Crystal  Space group  Theory  K_0 [GPa]
TaPt  P4/nmm  PBEsol  254